{"compound": "m-ZrO2(-111) fluorinated to 18.0 F per nm²", "system": "reaction Zr(CF3COO)2* + 2 F* → Zr vacancy + ZrF2(CF3COO)2(g) at a top Zr atom (originally bonded to 6 F; already out on the surface, 6.4 Å from its lattice site), in a rebuilt form of the surface, 1.33 nm² cell", "method": "r2SCAN+rVV10", "remark": "not checked against measurements; the surface has many rebuilt forms, and lower ones may exist; the surface is metastable, as it has a lower form", "energy required for desorption of the etch product [eV]": 3.70}
{"compound": "GaF3(01-12) with one added GaF3 unit", "system": "reaction Ga(PMe3)2* + 3 F* → GaF3(PMe3)2(g) at the added Ga atom (originally bonded to 6 F), 2.01 nm² cell", "method": "ωB97M-V//r2SCAN+rVV10", "remark": "not checked against measurements; a state may be metastable", "energy required for desorption of the etch product [eV]": 3.85}
{"compound": "HfOF2 in amorphous form", "system": "reaction Hf(CO)* + 4 F* → Hf vacancy + HfF4(CO)(g) at a top Hf atom (originally bonded to 6 F), 1.39 nm² cell", "method": "rev-vdW-DF2//r2SCAN+rVV10", "remark": "not checked against measurements; a state may be metastable; one site of one small amorphous model", "energy required for desorption of the etch product [eV]": 2.19}
{"compound": "defective α-AlF3(01-12) surface with one AlF3 added as an ad-unit", "system": "reaction Al(PEt3)2* + 3 F* → AlF3(PEt3)2(g) at the added Al atom (originally bonded to 5 F), 1.92 nm² cell", "method": "RPBE//r2SCAN+rVV10", "remark": "not checked against measurements; a state may be metastable", "energy required for desorption of the etch product [eV]": 1.11}